Task: estimate the r2SCAN+rVV10 result for C2/m HgCdO2(11-1) on I-42d CdGeAs2(110).
Answer: interface separation energy 0.797 J m⁻², minimum distance across the interface d_min 1.76 Å and dipole potential step across the interface -0.248 eV

Task: estimate the r2SCAN+rVV10 result for 1L-InSe on a niobium disulfide electrode.
Answer: W_ad (unrelaxed) 0.259 J m⁻², equilibrium interlayer distance d_eq 3.27 Å, work function Φ of the contact 6.29 eV and shift of the vacuum level caused by the 2D overlayer -0.422 eV

Q: What does r2SCAN meta-GGA give for hexagonal Zr6Re6AlSi5 (space group P-62c, No. 190)?
A: The bulk modulus K is 213 GPa.

When TiSi2 on Si is measured, the Schottky barrier for electrons is 0.58 eV ((100) face, n-type Si, photo) and the Schottky barrier for holes is 0.51 eV (p-type Si, C54 silicide).
Q: What does r2SCAN with HSE06 band edges give for a film of titanium disilicide on silicon(001)?
A: The Schottky barrier Φ_n is 0.450 eV and the Schottky barrier Φ_p is 0.669 eV.

Q: What does r2SCAN+rVV10 give for I4/mmm In(101) on P63/mmc AgAlO2(10-10) (remark: this method failed a lab check: work of separation)?
A: The interface separation energy is 0.876 J m⁻².

Q: What does r2SCAN+rVV10 give for Pm-3m SrTiO3(100) on Pnma CaSnO3(010)?
A: The interface separation energy is 2.93 J m⁻², the minimum distance across the interface d_min is 1.93 Å and the dipole potential step across the interface is 1.65 eV.

Q: What does HSE06 with r2SCAN's spin-orbit shift give for the HfSSe/MoSeTe vdW heterojunction (remark: unreliable, as it has next to no gap)?
A: The calculated band gap of the bottom layer is 1.59 eV and the calculated band gap of the top layer is 1.41 eV.

Task: estimate the r2SCAN+rVV10 with HSE06 band edges result for cubic aluminum(100) on tetragonal barium tungstate (001) (remark: this method failed a lab check: a barrier's change between two metals on one substrate).
Answer: Schottky barrier Φ_n 0.794 eV and Schottky barrier Φ_p 5.42 eV

Task: estimate the r2SCAN+rVV10 with HSE06 band edges result for the tungsten disulfide/hafnium disulfide vdW heterojunction (remark: this method failed a lab check: barrier for holes).
Answer: valence band offset E_v(bottom layer) − E_v(top layer) -1.02 eV

Q: What does r2SCAN meta-GGA give for orthorhombic V5CuB6 (space group Amm2, No. 38)?
A: The D_calc is 5.92 g/cm³, the formation energy with respect to competing phases is 129 meV/atom, the E_coh is 6.06 eV/atom and the electronic DOS g(E_F) is 0.13 per eV per atom.

Task: estimate the r2SCAN meta-GGA result for ThCr2Si2-type LaCo2Si2.
Answer: formation energy from the elements -0.65 eV/atom

Task: estimate the r2SCAN+rVV10 with HSE06 band edges result for Fm-3m Al(111) on R-3 Zn2SiO4(21-31), fit 3 (remark: this method failed a lab check: a barrier's change between two metals on one substrate).
Answer: Schottky barrier Φ_n 0.818 eV and Schottky barrier Φ_p 4.03 eV

Task: estimate the r2SCAN+rVV10 result for R-3m PdCoO2(01-12) on P42/mnm SnO2(110), fit 2.
Answer: minimum distance across the interface d_min 1.85 Å and dipole potential step across the interface -1.16 eV

Task: estimate the DFT (PBEsol) result for the (010) surface plane of orthorhombic Ti3P (space group Cmcm, No. 63).
Answer: surface formation energy 2.20 J m⁻²

Task: estimate the r2SCAN meta-GGA result for tetragonal Ti4Re2Co3Be (space group P4/mmm, No. 123).
Answer: highest magnetic moment on any atom 1.19 μ_B, μ_0M_s 0.00 T, magnitude of the spin polarization at the Fermi level 0.00 % and min(E_non-FM) − E_FM -48 meV per magnetic atom

Task: estimate the r2SCAN meta-GGA result for trigonal SrLa5Ga5SiO18 (space group P3, No. 143).
Answer: formation energy from the elements -2.98 eV/atom

Q: What does r2SCAN meta-GGA give for monoclinic Sr4PbTi3O12 (space group Cm, No. 8)?
A: The magnetic moment per atom is 0.00 Bohr magnetons per atom.

Q: What does HSE06 + spin-orbit coupling give for the junction between ZnxCd1−xSe (x = 0.1875) and Cd0.1875Mg0.8125Se0.8125Te0.1875 (substrate: Zn0.125Cd0.875Se(001))?
A: The conduction band offset E_c(second layer) − E_c(first layer) is 0.912 eV, the valence band offset E_v(first layer) − E_v(second layer) is 0.286 eV, the calculated band gap of the first layer is 1.48 eV and the calculated band gap of the second layer is 2.68 eV.

Task: estimate the r2SCAN+rVV10 result for cubic platinum(111)/orthorhombic V3B4(112).
Answer: interface separation energy 4.44 J m⁻², minimum distance across the interface d_min 2.06 Å and ΔΦ (film relative to the substrate) 1.10 eV

Task: estimate the r2SCAN+rVV10 with HSE06 band edges result for cubic sodium bromide (110)/hexagonal SrAgP(10-10).
Answer: valence band offset E_v(film) − E_v(substrate) -3.82 eV and conduction band offset E_c(film) − E_c(substrate) 0.574 eV

Q: What does r2SCAN+rVV10 give for orthorhombic molybdenum trioxide (100)/orthorhombic strontium pyrotantalate (010)?
A: The interface separation energy is 0.318 J m⁻², the minimum distance across the interface d_min is 2.73 Å and the dipole potential step across the interface is -0.241 eV.

Task: estimate the r2SCAN+rVV10 with HSE06 band edges result for Pnma SrHfO3(001) on P-4m2 AlGaAs2(100) [zincblende (110)].
Answer: valence band offset E_v(film) − E_v(substrate) -3.56 eV and conduction band offset E_c(film) − E_c(substrate) 0.436 eV

Task: estimate the r2SCAN+rVV10 with HSE06 band edges result for cubic sodium fluoride (100)/tetragonal HgCdTe2(100) [zincblende (110)], coincidence cell 4.
Answer: valence band offset E_v(film) − E_v(substrate) -4.50 eV and conduction band offset E_c(film) − E_c(substrate) 3.90 eV

Q: What does r2SCAN+rVV10 give for I4/mmm In(101) on I-42d AgInS2(101) (remark: this method failed a lab check: work of separation)?
A: The interface separation energy is 0.787 J m⁻².